First-principles data

compound	space group	case	method	remark	result
monoclinic HfO2	P21/c	Sr on Hf's site next to Ti on Hf's site, charge -1, spin 1/2, about C1 symmetry, nucleus: O with 1 O at 2.12 Å and 3 Hf at 2.13 to 2.20 Å, with the most spin	DFT-HSE06	this charge is never the stable one	¹⁷O isotropic hyperfine coupling constant -72.3 MHz; anisotropic ¹⁷O hyperfine coupling constant b (A∥ = a + 2b) -95.7 MHz; ¹⁷O nuclear quadrupole coupling e²Qq/h -8.86 MHz; η_EFG 0.15; integrated spin magnetization in the atom's Voronoi volume 0.589 electrons; s-orbital spin population in the atom's PAW sphere 0.013 electrons
monoclinic ZrO2	-	Al-Ge pair (Al_Zr–Ge_Zr), charge 0, spin 1/2, about C1 symmetry, nucleus: O with 1 Ge at 1.80 Å and 2 Zr at 2.26 to 2.32 Å, 2.45 Å from the atom with the most spin	PBEsol on HSE06 geometries	a lower, rearranged state exists	¹⁷O isotropic hyperfine coupling constant -23.1 MHz; anisotropic ¹⁷O hyperfine coupling constant b (A∥ = a + 2b) -28.2 MHz; ¹⁷O nuclear quadrupole coupling e²Qq/h -5.20 MHz; integrated spin magnetization in the atom's Voronoi volume 0.176 electrons